amorphous Hf2Si2O5N2, one He atom, at one cell's lowest site, centred 2.97 Å from the nearest atom of the undisturbed glass, closest contact He to O 2.98 Å by r2SCAN on r2SCAN+rVV10 geometries (remark: not checked against measurements; a learned potential made the glass) -> binding energy of the dissolved species in the host (free gas as zero, negative if bound) 0.00 eV